At the DFT (r2SCAN) level, Y5Ga3 intermetallic [No. 193] shows an average Bader volume per Y atom of 19.8 Å3 and an average Bader volume per Ga atom of 37.7 Å3. According to r2SCAN+U, MnK2Br2F2 [No. 139] has an average Bader volume per K atom of 19.1 Å3, an average Bader volume per Mn atom of 11.0 Å3, an average Bader volume per Br atom of 38.2 Å3 and an average Bader volume per F atom of 15.3 Å3. According to DFT (r2SCAN), V2FeNi5 intermetallic [No. 55] has an average Bader volume per V atom of 9.3 Å3, an average Bader volume per Fe atom of 11.3 Å3 and an average Bader volume per Ni atom of 11.8 Å3. At the DFT (r2SCAN) level, Li2Hg2In intermetallic [No. 127] shows an average Bader volume per Li atom of 3.8 Å3, an average Bader volume per Hg atom of 32.1 Å3 and an average Bader volume per In atom of 28.3 Å3.